Calculated properties

Compound  Case  Functional  Remark  Result
(10-10) α-quartz SiO2 bearing 7.6 vicinal OH groups per nm²  etch step (*O)3Si(OH) + HF(g) + NH3(g) → (*O)3SiF + H2O(g) + NH3(g) (HF replacing OH, with NH3 as the proton's relay), 1.31 nm² cell  HSE06-D3(BJ)//r2SCAN+rVV10 with a CCSD(T) cluster correction  not checked against measurements; a proton is already shared or passed in the adsorbed state  co-adsorption energy of both molecules before reaction (negative if bound) -1.53 eV
β-Si3N4(0001) with 6.0 NH2 and 6.0 NH per nm²  reaction N-GaEt2* + NH3 + NH3 → N-GaEt(NH2)* + C2H6 + NH3 (co-reactant's ligand exchange; following N-H* + GaEt3 → N-GaEt2* + C2H6; the grafted Ga is bonded to one N and one NH2 of the surface), 1.50 nm² cell  rev-vdW-DF2//r2SCAN+rVV10  not checked against measurements  co-adsorption energy of both molecules before reaction (negative if bound) -0.77 eV; reaction energy (from the separated reactants to the separated products, at the best site found) -0.78 eV; reaction energy (from the separated reactants to the adsorbed products, before desorption) -0.91 eV
TiO2(110) (rutile, chlorinated, terminal Cl: 2.6 nm⁻², bridging Cl: 2.6 nm⁻²)  etch step *TiCl2 + *O + HF(g) + HF(g) → *TiCl2-F + *O-H + HF(g), where F is shared with Ti (HF splitting its H-F bond over TiCl2 and O, with a second HF as the proton's relay), at a site where one Ti atom starts bonded to O at 1.83, O at 1.84, O at 1.96, O at 2.01, Cl at 2.47, Cl at 2.50 Å, 1.15 nm² cell  HSE06-D3(BJ)//r2SCAN+rVV10  not checked against measurements; includes the strain of a crowded layer; sensitive to the slab's thickness  co-adsorption energy of both molecules before reaction (negative if bound) -1.71 eV
bixbyite In2O3(111) hydroxylated with 3.4 bridging OH nm⁻²  etch step *In + *OH + HF(g) + HF(g) → *In-F + HF(g) + H2O(g) (HF turning OH into H2O, with a second HF as the proton's relay), 1.78 nm² cell  r2SCAN+rVV10  not checked against measurements  co-adsorption energy of both molecules before reaction (negative if bound) -1.15 eV; reaction energy (from the separated reactants to the separated products) -0.41 eV; reaction energy (from the separated reactants to the adsorbed products, before desorption) -2.44 eV